Calculated properties

Crystal  Case  Theory  Remark  Result
AlH3(N(CH3)3) adsorbed at the mixed Al–Ir termination of IrAl(110) in the presence of 2.9 pre-adsorbed PF3 per nm²  periodic surface cell of 1.02 square nanometres  rev-vdW-DF2  a bond is so stretched that an adsorbate may be little more than its pieces; it may split as it lands  net Bader charge on the adsorbate 0.94 e; work function change on adsorption -1.64 eV; highest harmonic wavenumber of the adsorbate 3094 cm-1
CCHCHC(C)C on the (211) surface of iridium precovered with 3.7 oxygen atoms per nm²  periodic surface cell of 1.09 square nanometres  rev-vdW-DF2  -  net Bader charge on the adsorbate -0.69 e; work function change on adsorption -0.64 eV; highest harmonic wavenumber of the adsorbate 3104 cm-1
AlH(CH3) adsorbed on Al/Rh-terminated RhAl(110) precovered with 15.8 Al per nm²  1.01 nm² cell  rev-vdW-DF2  the surface itself rearranges; an adsorbed state may be short-lived  net Bader charge on the adsorbate -0.29 e; work function change on adsorption -0.08 eV; highest harmonic wavenumber of the adsorbate 3016 cm-1
HNMe2 adsorbed on diamond(111), with one H on each top C atom  molecular adsorbate, areal density 1.14 nm⁻²  r2SCAN+rVV10  -  net Bader charge on the adsorbate 0.00 e; vacuum level shift on adsorption -0.43 eV
N(CH3)2-precovered (3.9 nm⁻²), Si-terminated TaSi2(10-12) with adsorbed SiHCl2  periodic surface cell of 1.53 square nanometres  rev-vdW-DF2  the layer rearranges into a higher form than its reference, and a lower one may exist  net Bader charge on the adsorbate -0.59 e; work function change on adsorption 0.52 eV; highest harmonic wavenumber of the adsorbate 2110 cm-1
CH2 adsorbed on Mo(110) precovered with 8.9 Cl per nm²  1.12 nm² cell  rev-vdW-DF2  the layer rearranges into a higher form than its reference, and a lower one may exist  net Bader charge on the adsorbate -0.74 e; work function change on adsorption -0.16 eV; highest harmonic wavenumber of the adsorbate 2959 cm-1
HBr adsorbed on α-cristobalite SiO2(101) with 4.9 Cl per nm²  coverage 0.61 per nm², intact  r2SCAN+rVV10  -  net Bader charge on the adsorbate 0.00 e; vacuum level shift on adsorption -0.01 eV
CCCHCCF2 adsorbed on Al/Cu-terminated θ-CuAl2(101)  -  rev-vdW-DF2  -  net Bader charge on the adsorbate -3.32 e; work function change on adsorption (one adsorbate per 1.41 nm²) 0.02 eV; highest harmonic wavenumber of the adsorbate 3044 cm-1
Pt(CO) adsorbed on Si-terminated PtSi(011) (axes b < a < c) carrying 12.7 preadsorbed Pt per nm²  periodic surface cell of 1.58 square nanometres  rev-vdW-DF2  the surface itself rearranges; the layer rearranges into a lower form than its reference; the layer is metastable  net Bader charge on the adsorbate -0.15 e; work function change on adsorption 0.11 eV; highest harmonic wavenumber of the adsorbate 2027 cm-1
O3 on 1 ML H-capped Ge(110) (one H atop each top Ge)  molecular adsorbate, areal density 0.74 nm⁻²  r2SCAN+rVV10  the gap nearly closes, so it's sensitive to the cell and method; at best metastable, as a reacted form is lower in r2SCAN+rVV10  net Bader charge on the adsorbate -0.29 e; vacuum level shift on adsorption 0.42 eV
SiHCl2 adsorbed on Si-terminated IrSi(011) (axes b < a < c) precovered with 5.1 F per nm²  1.57 nm² cell  rev-vdW-DF2  -  net Bader charge on the adsorbate 0.53 e; work function change on adsorption -0.30 eV; highest harmonic wavenumber of the adsorbate 2227 cm-1
SiH2Cl2 on GaAs(100)-(2×2) terminated by As-S dimers  molecular adsorbate, areal density 0.78 nm⁻²  r2SCAN+rVV10  -  net Bader charge on the adsorbate -0.02 e; vacuum level shift on adsorption -0.43 eV
CH3OH adsorbed on Ru(10-15) precovered with 1.2 dmbd per nm²  1.69 nm² cell, dmbd: 2,3-dimethylbutadiene  rev-vdW-DF2  -  net Bader charge on the adsorbate -0.02 e; work function change on adsorption -0.20 eV; highest harmonic wavenumber of the adsorbate 3201 cm-1
AlMe2(OiPr) adsorbed on a free monolayer of WS2  molecular adsorbate, areal density 0.72 nm⁻²  r2SCAN+rVV10  -  net Bader charge on the adsorbate 0.02 e; vacuum level shift on adsorption 0.09 eV
CH3C(CH2)CH3 adsorbed on Si-terminated tetragonal WSi2(112) precovered with 7.2 N per nm²  1.24 nm² cell  rev-vdW-DF2  the surface itself rearranges  net Bader charge on the adsorbate -1.16 e; work function change on adsorption -0.26 eV; highest harmonic wavenumber of the adsorbate 3025 cm-1
PH2 adsorbed on the Rh(100) surface  -  rev-vdW-DF2  -  net Bader charge on the adsorbate 0.15 e; work function change on adsorption (one adsorbate per 1.16 nm²) -0.30 eV; highest harmonic wavenumber of the adsorbate 2317 cm-1
Si2Cl6* on Ni/Si-terminated NiSi(111) precovered with 1.7 CH2CHCH2/nm²  periodic surface cell of 1.16 square nanometres  rev-vdW-DF2  -  net Bader charge on the adsorbate -0.06 e; work function change on adsorption -0.02 eV; highest harmonic wavenumber of the adsorbate 583 cm-1
CH3C(CH)C(CH)CH3 adsorbate on the Al/Ru-terminated RuAl(110) facet  -  rev-vdW-DF2  -  net Bader charge on the adsorbate -1.29 e; work function change on adsorption (one adsorbate per 1.01 nm²) -0.68 eV; highest harmonic wavenumber of the adsorbate 3014 cm-1
RhCl on Si-terminated MnP-type RhSi(011) (cell axes b < a < c) pre-covered with 15.2 Si/nm²  periodic surface cell of 1.58 square nanometres  rev-vdW-DF2  the surface itself rearranges  net Bader charge on the adsorbate -1.51 e; work function change on adsorption 0.13 eV; highest harmonic wavenumber of the adsorbate 284 cm-1
trisilylamine adsorbed on bare bixbyite Y2O3(111)  coverage 0.52 per nm², intact  r2SCAN+rVV10  at best metastable, as a reacted form is lower in r2SCAN+rVV10  net Bader charge on the adsorbate -0.01 e; vacuum level shift on adsorption 0.27 eV
CCCCC on η2-CuAl(001) with mixed Al/Cu termination (cell axes ordered b < c < a)  -  rev-vdW-DF2  -  net Bader charge on the adsorbate -3.03 e; work function change on adsorption (one adsorbate per 1.23 nm²) 0.61 eV; highest harmonic wavenumber of the adsorbate 1767 cm-1
CCHCHCCHC adsorbate on a Mo/Si-terminated (110) slab of tetragonal MoSi2  -  rev-vdW-DF2  -  net Bader charge on the adsorbate -3.94 e; work function change on adsorption (one adsorbate per 1.25 nm²) -0.19 eV; highest harmonic wavenumber of the adsorbate 3038 cm-1
HCOOH adsorbed on bare GaN(10-10)  coverage 1.01 per nm², intact  r2SCAN+rVV10  at best metastable, as a reacted form is lower in r2SCAN+rVV10  net Bader charge on the adsorbate -0.35 e; vacuum level shift on adsorption 0.66 eV
Co(tmeda)Cl2 adsorbed on Co/Si-terminated CoSi(100) precovered with 2.6 N(CH3)2 per nm²  1.56 nm² cell, tmeda: tetramethylethylenediamine  rev-vdW-DF2  an adsorbed state may be short-lived  net Bader charge on the adsorbate -0.82 e; work function change on adsorption -0.23 eV; highest harmonic wavenumber of the adsorbate 3087 cm-1
ZrF on the Si-terminated ZrSi2(021) surface (axes c < a < b)  -  rev-vdW-DF2  -  net Bader charge on the adsorbate 0.86 e; work function change on adsorption (one adsorbate per 0.92 nm²) 0.29 eV; highest harmonic wavenumber of the adsorbate 616 cm-1
trisilylamine adsorbed on hydroxylated bixbyite In2O3(111), with 3.4 bridging OH per nm²  molecular adsorbate, areal density 0.56 nm⁻²  r2SCAN+rVV10  at best metastable, as a reacted form is lower in r2SCAN+rVV10; a bond of the surface opens  net Bader charge on the adsorbate 0.37 e; vacuum level shift on adsorption 0.45 eV
MoO(OH)Br2 on the Si-terminated (110) surface of Mo5Si3  -  rev-vdW-DF2  some starts fell apart, so it may be short-lived  net Bader charge on the adsorbate -1.82 e; work function change on adsorption (one adsorbate per 1.01 nm²) 0.31 eV; highest harmonic wavenumber of the adsorbate 3556 cm-1
Co(EtCp)2 adsorbed on Si-terminated CoSi2(111) precovered with 6.1 Co per nm²  periodic surface cell of 1.49 square nanometres  rev-vdW-DF2  -  net Bader charge on the adsorbate 0.06 e; work function change on adsorption -1.35 eV; highest harmonic wavenumber of the adsorbate 3148 cm-1